We ran r2SCAN shifted to the HSE06 gap on orthorhombic BaTe2O6 (space group Cmcm) and found that its n(0) is 2.01, its electronic part of the relative permittivity (εel) is 4.02, its n(589 nm) is 2.06, its static electronic birefringence is 0.098, its birefringence (λ = 589 nm) is 0.113 and its Abbe number Vd is 27. We ran r2SCAN shifted to the HSE06 gap on rhombohedral TlInO2 (space group R-3m) and found that its n(0) is 2.61, its electronic part of the relative permittivity (εel) is 6.84, its n(589 nm) is 3.00, its static electronic birefringence is 0.023, its birefringence (λ = 589 nm) is 0.222 and its direct optical absorption onset E_onset at 1 μm⁻¹ is 2.09 eV. We ran r2SCAN+rVV10 shifted to the HSE06 gap on rhombohedral Li2MgGeBr6 (space group R3) and found that its n(0) is 2.07, its electronic part of the relative permittivity (εel) is 4.28, its n(589 nm) is 2.15, its static electronic birefringence is 0.004, its birefringence (λ = 589 nm) is 0.003 and its Abbe number Vd is 17. When orthorhombic BaIn2Sb4 (space group Pnma) is calculated with r2SCAN+rVV10 shifted to the HSE06 gap, the n(0) is 4.48, the electronic part of the relative permittivity (εel) is 20.0, the n(589 nm) is 4.66, the static electronic birefringence is 0.952, the birefringence (λ = 589 nm) is 0.944 and the direct optical absorption onset E_onset at 1 μm⁻¹ is 0.88 eV. We ran r2SCAN+rVV10 shifted to the HSE06 gap on monoclinic LiHI (space group C2/m) and found that its n(0) is 1.70, its electronic part of the relative permittivity (εel) is 2.91, its n(589 nm) is 1.74, its static electronic birefringence is 0.038, its birefringence (λ = 589 nm) is 0.041 and its Abbe number Vd is 30. We ran r2SCAN shifted to the HSE06 gap on tetragonal Cs3Ca2H7 (space group I4/mmm) and found that its n(0) is 1.73, its electronic part of the relative permittivity (εel) is 2.99, its n(589 nm) is 1.78, its static electronic birefringence is 0.001, its birefringence (λ = 589 nm) is 0.002 and its Abbe number Vd is 22. When monoclinic HgCdIn2I4 (space group C2/m) is calculated with r2SCAN+rVV10 shifted to the HSE06 gap, the n(0) is 2.81, the electronic part of the relative permittivity (εel) is 7.91, the n(589 nm) is 3.36, the static electronic birefringence is 0.223, the birefringence (λ = 589 nm) is 0.726 and the direct optical absorption onset E_onset at 1 μm⁻¹ is 1.98 eV. We ran r2SCAN shifted to the HSE06 gap on Li2CdSiO4 (space group Pnma) and found that its n(0) is 1.70, its electronic part of the relative permittivity (εel) is 2.90, its n(589 nm) is 1.72, its static electronic birefringence is 0.024, its birefringence (λ = 589 nm) is 0.026 and its Abbe number Vd is 47. When orthorhombic Ba2BiInTe5 (space group Cmc21) is calculated with r2SCAN shifted to the HSE06 gap + spin-orbit coupling, the n(0) is 3.18, the electronic part of the relative permittivity (εel) is 10.1, the n(589 nm) is 3.67, the static electronic birefringence is 0.342, the birefringence (λ = 589 nm) is 0.244 and the direct optical absorption onset E_onset at 1 μm⁻¹ is 1.30 eV. We ran r2SCAN+rVV10 shifted to the HSE06 gap on monoclinic La2Br5Cl (space group Pm) and found that its n(0) is 2.00, its electronic part of the relative permittivity (εel) is 4.01, its n(589 nm) is 2.05, its static electronic birefringence is 0.053, its birefringence (λ = 589 nm) is 0.058 and its Abbe number Vd is 28. When C5H6O7U (space group P21) is calculated with r2SCAN+rVV10 shifted to the HSE06 gap, the n(0) is 1.69, the electronic part of the relative permittivity (εel) is 2.85, the n(589 nm) is 1.71, the static electronic birefringence is 0.114, the birefringence (λ = 589 nm) is 0.124 and the Abbe number Vd is 38. When KTlCdBr6 (space group P312) is calculated with r2SCAN+rVV10 shifted to the HSE06 gap, the n(0) is 1.95, the electronic part of the relative permittivity (εel) is 3.79, the n(589 nm) is 2.05, the static electronic birefringence is 0.027, the birefringence (λ = 589 nm) is 0.039 and the direct optical absorption onset E_onset at 1 μm⁻¹ is 2.75 eV. When Cs4SeS (space group P4/mmm) is calculated with r2SCAN+rVV10 shifted to the HSE06 gap, the n(0) is 1.88, the electronic part of the relative permittivity (εel) is 3.54, the n(589 nm) is 1.98, the static electronic birefringence is 0.002, the birefringence (λ = 589 nm) is 0.002 and the Abbe number Vd is 12. We ran r2SCAN+rVV10 shifted to the HSE06 gap on rhombohedral FrBiPo2 (space group R-3m) and found that its n(0) is 3.78, its electronic part of the relative permittivity (εel) is 14.3, its n(589 nm) is 4.63, its static electronic birefringence is 0.562, its birefringence (λ = 589 nm) is 0.374 and its direct optical absorption onset E_onset at 1 μm⁻¹ is 1.01 eV. We ran r2SCAN shifted to the HSE06 gap on tetragonal CaYON (space group P4/mmm) and found that its n(0) is 2.35, its electronic part of the relative permittivity (εel) is 5.54, its n(589 nm) is 2.62, its static electronic birefringence is 0.240, its birefringence (λ = 589 nm) is 0.438 and its direct optical absorption onset E_onset at 1 μm⁻¹ is 1.76 eV. We ran r2SCAN+U shifted to the HSE06 gap on orthorhombic vanadium(IV) oxide (VO2) (space group Imm2) and found that its n(0) is 2.96, its electronic part of the relative permittivity (εel) is 8.74, its n(589 nm) is 4.32, its static electronic birefringence is 0.806, its birefringence (λ = 589 nm) is 2.524 and its direct optical absorption onset E_onset at 1 μm⁻¹ is 1.73 eV. Measurements on VO2 (P21/c) find a refractive index of 2.59 and an electronic permittivity of 9.7. When Cs2KAl3F12 (space group R-3m) is calculated with r2SCAN shifted to the HSE06 gap, the n(0) is 1.42, the electronic part of the relative permittivity (εel) is 2.03, the n(589 nm) is 1.43, the static electronic birefringence is 0.001, the birefringence (λ = 589 nm) is 0.001 and the Abbe number Vd is 110. We ran r2SCAN shifted to the HSE06 gap on triclinic Gd2GeO4(CO3) (space group P-1) and found that its n(0) is 1.82, its electronic part of the relative permittivity (εel) is 3.29, its n(589 nm) is 1.84, its static electronic birefringence is 0.074, its birefringence (λ = 589 nm) is 0.077 and its Abbe number Vd is 59. We ran r2SCAN shifted to the HSE06 gap + spin-orbit coupling on rhombohedral Ag3Bi3ZrS8 (space group R-3m) and found that its n(0) is 3.67, its electronic part of the relative permittivity (εel) is 13.5, its n(589 nm) is 4.92, its static electronic birefringence is 0.492, its birefringence (λ = 589 nm) is 0.968 and its direct optical absorption onset E_onset at 1 μm⁻¹ is 1.64 eV. When C32H22O2 (space group P-1) is calculated with r2SCAN+rVV10 shifted to the HSE06 gap, the n(0) is 2.09, the electronic part of the relative permittivity (εel) is 4.38, the n(589 nm) is 2.46, the static electronic birefringence is 0.696, the birefringence (λ = 589 nm) is 1.382 and the direct optical absorption onset E_onset at 1 μm⁻¹ is 1.98 eV. We ran r2SCAN shifted to the HSE06 gap on triclinic KTlF3 (space group P-1) and found that its n(0) is 1.62, its electronic part of the relative permittivity (εel) is 2.62, its n(589 nm) is 1.66, its static electronic birefringence is 0.013, its birefringence (λ = 589 nm) is 0.017 and its Abbe number Vd is 20. When monoclinic AsI (space group C2/m) is calculated with r2SCAN+rVV10 shifted to the HSE06 gap, the n(0) is 3.19, the electronic part of the relative permittivity (εel) is 10.2, the n(589 nm) is 3.91, the static electronic birefringence is 0.760, the birefringence (λ = 589 nm) is 1.466 and the direct optical absorption onset E_onset at 1 μm⁻¹ is 1.45 eV. When tetragonal SrRuO4 (space group I41/amd) is calculated with r2SCAN shifted to the HSE06 gap, the n(0) is 2.02, the electronic part of the relative permittivity (εel) is 4.08, the n(589 nm) is 2.14, the static electronic birefringence is 0.141, the birefringence (λ = 589 nm) is 0.151 and the direct optical absorption onset E_onset at 1 μm⁻¹ is 2.67 eV. We ran r2SCAN+rVV10 shifted to the HSE06 gap on monoclinic CsK2In3Br6 (space group C2/m) and found that its n(0) is 2.05, its electronic part of the relative permittivity (εel) is 4.19, its n(589 nm) is 2.15, its static electronic birefringence is 0.051, its birefringence (λ = 589 nm) is 0.054 and its Abbe number Vd is 14. When tetragonal Sr4CaTe5 (space group I4/mmm) is calculated with r2SCAN shifted to the HSE06 gap + spin-orbit coupling, the n(0) is 2.35, the electronic part of the relative permittivity (εel) is 5.53, the n(589 nm) is 2.53, the static electronic birefringence is 0.001, the birefringence (λ = 589 nm) is 0.002 and the direct optical absorption onset E_onset at 1 μm⁻¹ is 2.93 eV. When Li3In(PO4)2 (space group C2/m) is calculated with r2SCAN shifted to the HSE06 gap, the n(0) is 1.67, the electronic part of the relative permittivity (εel) is 2.78, the n(589 nm) is 1.68, the static electronic birefringence is 0.025, the birefringence (λ = 589 nm) is 0.027 and the Abbe number Vd is 71. When trigonal CsBiBeCl6 (space group P3) is calculated with r2SCAN+rVV10 shifted to the HSE06 gap, the n(0) is 1.78, the electronic part of the relative permittivity (εel) is 3.18, the n(589 nm) is 1.82, the static electronic birefringence is 0.058, the birefringence (λ = 589 nm) is 0.065 and the Abbe number Vd is 30. When triclinic C5H6AgClN4O6 (space group P-1) is calculated with r2SCAN+rVV10 shifted to the HSE06 gap, the n(0) is 1.74, the electronic part of the relative permittivity (εel) is 3.04, the n(589 nm) is 1.78, the static electronic birefringence is 0.356, the birefringence (λ = 589 nm) is 0.392 and the Abbe number Vd is 31. When monoclinic K(HF)(H2PO4) (space group P21/c) is calculated with r2SCAN shifted to the HSE06 gap, the n(0) is 1.46, the electronic part of the relative permittivity (εel) is 2.14, the n(589 nm) is 1.47, the static electronic birefringence is 0.067, the birefringence (λ = 589 nm) is 0.068 and the Abbe number Vd is 93. When triclinic C18H15N5O (space group P-1) is calculated with r2SCAN+rVV10 shifted to the HSE06 gap, the n(0) is 1.89, the electronic part of the relative permittivity (εel) is 3.58, the n(589 nm) is 2.00, the static electronic birefringence is 0.524, the birefringence (λ = 589 nm) is 0.654 and the Abbe number Vd is 9.6. We ran r2SCAN shifted to the HSE06 gap on CaAg2V4O12 (space group P4/nbm) and found that its n(0) is 2.18, its electronic part of the relative permittivity (εel) is 4.76, its n(589 nm) is 2.32, its static electronic birefringence is 0.105, its birefringence (λ = 589 nm) is 0.140 and its Abbe number Vd is 9.1. We ran r2SCAN shifted to the HSE06 gap on trigonal BaBiSbO6 (space group P-31c) and found that its n(0) is 1.90, its electronic part of the relative permittivity (εel) is 3.62, its n(589 nm) is 1.96, its static electronic birefringence is 0.068, its birefringence (λ = 589 nm) is 0.079 and its Abbe number Vd is 22.